First-principles data

We ran PBE+D3(BJ) on AlBN$_{2}$ in #164 (at 1.5 GPa) and found that its relative volume change is -5.172 %. When magnesium zinc oxide (Mg$_{2}$Zn$_{3}$O$_{5}$) in #160 (at 8 GPa) is calculated with PBE, the relative volume change is -5.563 %. When titanium vanadium silicide (TiVSi) in #160 (at 3 GPa) is calculated with PBEsol, the relative volume change is -2.079 %. We ran r2SCAN on AgAsSe$_{2}$ in #166 (at 1.5 GPa) and found that its relative volume change is -1.972 %. We ran PBEsol on body-centered tetragonal OZn (at 6 GPa) and found that its relative volume change is -4.283 %. We ran PBEsol on zinc tin oxide (ZnSnO$_{3}$) in #155 (at 5 GPa) and found that its relative volume change is -2.724 %. When Mg5ZnO6 in P31m (at 20 GPa) is calculated with PBEsol, the relative volume change is -16.53 %. We ran PBE on yttrium silver oxide (YAgO$_{3}$) in #185 (at 8 GPa) and found that its relative volume change is -5.267 %. When In2SSe2 in P3m1 (at 6 GPa) is calculated with PBE+D3(BJ), the relative volume change is -10.89 %. When HfO$_{2}$PbS in #123 (at 10 GPa) is calculated with PBEsol, the relative volume change is -6.716 %. When Pt2Al3 in P-3m1 (at 12 GPa) is calculated with r2SCAN, the relative volume change is -5.954 %. We ran PBE on LaAgO2 in P63/mmc (at 10 GPa) and found that its relative volume change is -8.658 %. We ran PBEsol on praseodymium copper sulfide (Pr$_{2}$CuS$_{4}$) in #139 (at 3 GPa) and found that its relative volume change is -3.153 %. When lead zinc telluride (PbZnTe$_{2}$) in #140 (at 4 GPa) is calculated with PBEsol, the relative volume change is -6.823 %. When Al$_{8}$As$_{4}$NSb$_{3}$ in #156 (at 1.5 GPa) is calculated with PBEsol, the relative volume change is -2.146 %. When CdHgSTe in R3m (at 1 GPa) is calculated with PBEsol, the relative volume change is -1.980 %.